Simulation summary

Within HSEsol, CaCuNiGa2 (I-4m2) is found to have a lowest optical phonon at the zone centre (negative if imaginary) of 41.47 cm⁻¹.
Cl$_2$OOs (Immm) was studied in HSE06+D3(BJ), where its lowest optical phonon at the zone centre (negative if imaginary) equals 148.4 cm⁻¹.
Zr5Mo2 (I4/mmm) was studied in HSE06, where its lowest optical phonon at the zone centre (negative if imaginary) equals -42.43 cm⁻¹.
Within MACE-MPA-0 (machine-learned potential), HgTe (mercury telluride) (P3$_2$21) (+3.6% shear strain between [11-20] and [0001]) is found to have a lowest optical phonon at the zone centre (negative if imaginary) of 22.44 cm⁻¹.
Within HSE06, half-Heusler CuMgSb (F$\bar{4}$3m) is found to have a lowest optical phonon at the zone centre (negative if imaginary) of 162.0 cm⁻¹.
SrSnF$_6$ (strontium tin fluoride) (R$\bar{3}$m) was studied in PBEsol+U, where its lowest optical phonon at the zone centre (negative if imaginary) equals -57.49 cm⁻¹, its mean electronic relative permittivity equals 2.400, its long-wavelength refractive index (mean over directions) equals 1.549 and its birefringence (extraordinary less ordinary index) equals 0.038.
AlB$_4$N$_5$ (I$\bar{4}$) was studied in r2SCAN, where its lowest optical phonon at the zone centre (negative if imaginary) equals 466.1 cm⁻¹, its mean lattice thermal conductivity at 300 K equals 170.4 W/(m K), its lattice thermal conductivity across the c axis at 300 K equals 170.3 W/(m K), its lattice thermal conductivity along the c axis at 300 K equals 170.6 W/(m K) and its mean lattice thermal conductivity at 300 K with a single isotope of each element equals 185.2 W/(m K).
Within PBEsol, C$_3$GeMoTi (P3m1) (-1.6% biaxial strain in the (0001) plane) is found to have a lowest optical phonon at the zone centre (negative if imaginary) of 58.47 cm⁻¹.
FI$_2$KSn (P2$_1$/m) (+3% biaxial strain in the (001) plane) was studied in r2SCAN+D3(BJ), where its lowest optical phonon at the zone centre (negative if imaginary) equals 32.70 cm⁻¹.
Within SevenNet-0 (machine-learned potential), AlCdN$_3$Si (P2$_1$) (-3% biaxial strain in the (100) plane) is found to have a lowest optical phonon at the zone centre (negative if imaginary) of 109.4 cm⁻¹.
Within PET-OMAD-S (machine-learned potential), Zr$_4$AuGe (zirconium gold germanide) (I422) is found to have a lowest optical phonon at the zone centre (negative if imaginary) of 74.80 cm⁻¹.
Within r2SCAN, KPbIrH$_6$ (potassium lead iridium hydride) (F$\bar{4}$3m) is found to have a lowest optical phonon at the zone centre (negative if imaginary) of 46.82 cm⁻¹.
KMgCuS$_2$ (potassium magnesium copper sulfide) (P2/c) (at 1.5 GPa) was studied in PBEsol, where its lowest optical phonon at the zone centre (negative if imaginary) equals -28.18 cm⁻¹.
Within PBEsol, MgSnSe$_2$ (magnesium tin selenide) (R$\bar{3}$m) is found to have a lowest optical phonon at the zone centre (negative if imaginary) of 70.09 cm⁻¹, a mean lattice thermal conductivity at 300 K of 1.903 W/(m K), a lattice thermal conductivity across the c axis at 300 K of 1.755 W/(m K), a lattice thermal conductivity along the c axis at 300 K of 2.199 W/(m K) and a mean lattice thermal conductivity at 300 K with a single isotope of each element of 1.922 W/(m K).
Within PBEsol, SrSn$_4$Se$_5$ (strontium tin selenide) (Immm) (-3% uniaxial strain along [010], other dimensions held) is found to have a lowest optical phonon at the zone centre (negative if imaginary) of 41.01 cm⁻¹.
Within HISS, FrRbAg$_2$Te$_2$ (francium rubidium silver telluride) (P$\bar{3}$m1) (+2.25% shear strain between [11-20] and [1-100]) is found to have a lowest optical phonon at the zone centre (negative if imaginary) of 33.42 cm⁻¹.
Ra$_3$SrTe$_4$ (radium strontium telluride) (Cmmm) was studied in PBEsol, where its lowest optical phonon at the zone centre (negative if imaginary) equals 34.56 cm⁻¹, its mean electronic relative permittivity equals 6.059 and its long-wavelength refractive index (mean over directions) equals 2.462.
Within r2SCAN, O$_{11}$SbScTi$_4$ (Cm) is found to have a lowest optical phonon at the zone centre (negative if imaginary) of -137.9 cm⁻¹, a mean electronic relative permittivity of 5.743 and a long-wavelength refractive index (mean over directions) of 2.396.
Within AM05, KRhTe2 (P-3m1) is found to have a lowest optical phonon at the zone centre (negative if imaginary) of 86.21 cm⁻¹.
Within r2SCAN, CaS$_3$ (calcium sulfide) (Aea2) (-1.5% biaxial strain in the (001) plane) (remark: doubtful: two programs disagree under PBEsol) is found to have a lowest optical phonon at the zone centre (negative if imaginary) of 18.12 cm⁻¹.
Sn$_2$Hg$_2$ZnS$_5$ (tin mercury zinc sulfide) (R3m) was studied in r2SCAN, where its lowest optical phonon at the zone centre (negative if imaginary) equals -26.11 cm⁻¹.
Within r2SCAN, Rb$_2$TlI$_3$ (rubidium thallium iodide) (Immm) (-0.75% biaxial strain in the (001) plane) is found to have a lowest optical phonon at the zone centre (negative if imaginary) of 27.20 cm⁻¹.
Cd6S3SeTe2 (C2/m) was studied in PET-OMat-S (machine-learned potential), where its lowest optical phonon at the zone centre (negative if imaginary) equals -48.19 cm⁻¹.
Within r2SCAN, La$_2$FeAlO$_6$ (lanthanum iron aluminum oxide) (I4/m) (remark: not the ground state) is found to have a lowest optical phonon at the zone centre (negative if imaginary) of -72.66 cm⁻¹.
MgSeTeZn (Cc) was studied in PET-OMAD-S (machine-learned potential), where its lowest optical phonon at the zone centre (negative if imaginary) equals 55.92 cm⁻¹.
Within EAM (force field), intermetallic Ti$_3$Cu$_4$ (I4/mmm) (-1% uniaxial strain along [001]) (remark: doubtful: it relaxed to a cell whose proportions differ from the given one's by over 8%) is found to have a lowest optical phonon at the zone centre (negative if imaginary) of 99.46 cm⁻¹.
Within r2SCAN, AgCdGaSe$_3$ (silver cadmium gallium selenide) (Cm) is found to have a lowest optical phonon at the zone centre (negative if imaginary) of 27.39 cm⁻¹.
Within LDA, BN (P-6m2) (+0.5% uniaxial strain along [0001]) is found to have a lowest optical phonon at the zone centre (negative if imaginary) of 53.03 cm⁻¹.
Zr$_2$Ge (zirconium germanide) (I4/mcm) was studied in HISS+SOC, where its lowest optical phonon at the zone centre (negative if imaginary) equals 130.0 cm⁻¹.
As$_3$B$_7$N$_4$ (I$\bar{4}$m2) was studied in PBEsol, where its lowest optical phonon at the zone centre (negative if imaginary) equals 121.1 cm⁻¹.
Ba$_3$Lu$_4$O$_9$ (barium lutetium oxide) (R32) was studied in PBEsol, where its lowest optical phonon at the zone centre (negative if imaginary) equals 17.49 cm⁻¹, its mean electronic relative permittivity equals 4.420, its long-wavelength refractive index (mean over directions) equals 2.102 and its birefringence (extraordinary less ordinary index) equals 0.048.
Within LDA, SrCa$_3$S$_4$ (strontium calcium sulfide) (P4/mmm) is found to have a lowest optical phonon at the zone centre (negative if imaginary) of 73.70 cm⁻¹.